At the r2SCAN+SOC level, PbBaF₆ (R3̄, No. 148) shows a spin splitting ΔEVB of 0.00 meV, a coefficient α of the SOC-induced valence-band spin splitting of 0.00 eV Å, a conduction-band spin splitting of 0.00 meV and a linear spin-splitting coefficient of the conduction band of 0.00 eV Å.
According to r²SCAN, RhCu8 (I4/mmm) has an ωp of 5.90 eV, an rms band velocity at the Fermi level of 6.35 ×10⁵ m/s, a ρ·λ of 9.34 ×10⁻¹⁶ Ω m², a minimum plasma energy ħω_p of 5.61 eV, a largest intraband plasma frequency of 6.03 eV and a figure of merit ρλ along the optimal transport axis of 9.19 ×10⁻¹⁶ Ω m².